First-principles data

compound & symmetry & system & theory & remark & result \\
\hline
hcp erbium metal & - & (0001) facet, terminated by Er over Er & DFT-r2SCAN & - & surface energy 1.09 J/m2 \\
4H-carborundum & - & arsenic–sulfur complex (As$_{\mathrm{Si}}$–S$_{\mathrm{C}}$) & DFT-r2SCAN & - & binding energy (positive if they attract) (As_Si(+1) + S_C(+2) → As_Si–S_C(+3)) -1.48 eV; binding energy (positive if they attract) (As_Si(+1) + S_C(+1) → As_Si–S_C(+2)) -0.32 eV; binding energy (positive if they attract) (As_Si(+1) + S_C(0) → As_Si–S_C(+1)) 0.96 eV \\
ordered Ga$_{0.25}$Al$_{1.75}$O$_{3}$ & R$\bar{3}$, rhombohedral & gallium vacancy defect (Vac$_{\mathrm{Ga}}$) & DFT-HSE06 & further charges may be stable & zero phonon line (electron capture at charge -2) 5.05 eV; relaxation energy (electron capture at charge -2) 1.51 eV; mean phonon energy (electron capture at charge -2) 80 meV; lower bound on the Huang Rhys factor (electron capture at charge -2) 18.8; classical barrier to nonradiative capture (electron capture at charge -2) 2.07 eV; emission peak if radiative (electron capture at charge -2) 3.54 eV \\
zinc metavanadate (ZnV$_{2}$O$_{6}$) & Pbcn, orthorhombic & substitutional silicon impurity at the vanadium site (Si$_{\mathrm{V}}$) & r2SCAN with HSE06 band edges & further charges may be stable & transition level above valence band (0/-1) 1.32 eV; transition level below conduction band (0/-1) 2.19 eV \\
zinc-blende ZnSe & F$\bar{4}$3m, cubic & aluminum–chlorine complex (Al$_{\mathrm{Zn}}$–Cl$_{\mathrm{Se}}$) & DFT-r2SCAN & - & lowest energy found relative to the nearest pair (charge +2, 4.7 Å apart) -0.17 eV \\
zinc(II) oxide (ZnO) & - & Si$_{\mathrm{i}}$ migration, wurtzite, net charge +4 & DFT-HSE06 & this method missed its lab check & migration barrier (within the (0 0 1) plane) 2.38 eV \\
IrWTe4 & Cm & - & r2SCAN+rVV10 & - & formation energy -0.14 eV/atom \\
MgSn$_{2}$O$_{3}$ & Pnma, orthorhombic & (100) facet, terminated by O over O and Sn, from the bulk band edges & DFT-r2SCAN & - & electron affinity 3.19 eV \\
aluminium oxide (Al$_{2}$O$_{3}$) & - & Fe$_{\mathrm{i}}$ migration, θ-phase, triply positive, unpaired electrons: 5 & RPA+ on HSE06's orbitals & this method missed its lab check & migration barrier (along [0 1 0]) 0.55 eV \\
Cs2WO4 & Pnma & (001) surface, ending in O over CsWO & DFT-r2SCAN & - & filled surface states above valence top 0.62 eV; empty surface states below conduction bottom 0.28 eV; tensile surface stress averaged over directions -0.1 N/m \\
MoTe2 & Pmn21 & (001) surface, ending in Te over Te and Mo & r2SCAN+rVV10 & - & mean surface energy 0.18 J/m²; cleavage energy 22.7 meV/Å²; mean tensile surface stress averaged over directions 0.3 N/m \\
Cu$_{3}$AsS$_{4}$ & I$\bar{4}$2m, tetragonal & neutral sulfur vacancy defect (Vac$_{\mathrm{S}}$), S-rich & DFT-r2SCAN & - & formation energy 0.98 eV \\